Simulation summary

## Cd3 Co1 S3 Se1 in Amm2, No. 38
optB88-vdW results
remark: doubtful: it includes the strain energy of another functional's geometry
energy of mixing from Cd3CoS4 and Cd3CoSe4 in the Amm2 structure: 13.90 meV/atom